Compound & Symmetry & System & Functional & Substitution energy [eV] \\
\hline
monoclinic NbTe$_2$ & C2/m & Au-on-Nb substitution (Au$_\text{Nb}$) (site 2 of 2), sublattice concentration 1/9 & DFT-PBEsol & 1.9 \\